DFT results

Formula, Space group, Functional, Remark, Result, experiment
Fe4Nd2Ba2O11, Cmmm, r²SCAN+U and HSE06, -, electronic dielectric constant 5.11; ionic part of the relative permittivity 23.5; index of refraction (n) 2.26; refractive index anisotropy (Δn) 0.047; normal-incidence reflectance below the band gap 0.150; electronic polarizability volume 33.6 Å³ per formula unit, -
VLiCs2S4, Fddd, hybrid DFT (HSE06), -, electronic dielectric constant 3.57; index of refraction (n) 1.89; refractive index anisotropy (Δn) 0.095; normal-incidence reflectance below the band gap 0.095; electronic polarizability volume 26.4 Å³ per formula unit, -
Ti2ZnCaO6, C2/c, hybrid DFT (HSE06), -, electronic dielectric constant 3.57; index of refraction (n) 1.89; refractive index anisotropy (Δn) 0.050; normal-incidence reflectance below the band gap 0.095; electronic polarizability volume 15.1 Å³ per formula unit, -
AlGaZnSe4, I-4, hybrid DFT (HSE06), -, electronic dielectric constant 5.98; index of refraction (n) 2.44; refractive index anisotropy (Δn) 0.015; normal-incidence reflectance below the band gap 0.176; electronic polarizability volume 25.1 Å³ per formula unit, -
Rb2Se3, Cmc21, r²SCAN and r²SCAN+rVV10, -, electronic dielectric constant 5.08; ionic part of the relative permittivity 2.54; index of refraction (n) 2.25; refractive index anisotropy (Δn) 0.708; normal-incidence reflectance below the band gap 0.149; electronic polarizability volume 22.7 Å³ per formula unit, -
Fe4O(PO4)2, P21/c, hybrid DFT (HSE06), -, electronic dielectric constant 3.28; index of refraction (n) 1.81; refractive index anisotropy (Δn) 0.009; normal-incidence reflectance below the band gap 0.083; electronic polarizability volume 17.4 Å³ per formula unit, -
olivine-type HoNaGeO4, -, DFT (r2SCAN), -, electronic dielectric constant 3.08; ionic part of the relative permittivity 5.24; index of refraction (n) 1.76; refractive index anisotropy (Δn) 0.043; normal-incidence reflectance below the band gap 0.075; electronic polarizability volume 9.34 Å³ per formula unit, -
Cr3B7O13Br, F-43c, hybrid DFT (HSE06), -, electronic dielectric constant 3.37; index of refraction (n) 1.83; refractive index anisotropy (Δn) 0.000; normal-incidence reflectance below the band gap 0.087; electronic polarizability volume 23.6 Å³ per formula unit, -
orthorhombic SiS2, Ibam, r²SCAN and r²SCAN+rVV10, -, electronic dielectric constant 3.93; ionic part of the relative permittivity 1.14; index of refraction (n) 1.98; refractive index anisotropy (Δn) 0.359; normal-incidence reflectance below the band gap 0.109; electronic polarizability volume 8.61 Å³ per formula unit, -
SmNaCs2Cl6, Fm-3m, r²SCAN and r²SCAN+rVV10, has imaginary modes, electronic dielectric constant 2.69; ionic part of the relative permittivity 5.49; index of refraction (n) 1.64; refractive index anisotropy (Δn) 0.000; normal-incidence reflectance below the band gap 0.059; electronic polarizability volume 26.7 Å³ per formula unit, -
Sr6TeSe2S3, C2/m, r²SCAN and r²SCAN+rVV10, -, electronic dielectric constant 4.67; ionic part of the relative permittivity 5.91; index of refraction (n) 2.16; refractive index anisotropy (Δn) 0.010; normal-incidence reflectance below the band gap 0.135; electronic polarizability volume 47.0 Å³ per formula unit, -
ZrF4, P21/c, hybrid DFT (HSE06), -, electronic dielectric constant 2.58; index of refraction (n) 1.60; refractive index anisotropy (Δn) 0.031; normal-incidence reflectance below the band gap 0.054; electronic polarizability volume 4.94 Å³ per formula unit, ZrF4 (phase not stated): refractive index 1.59 (monoclinic)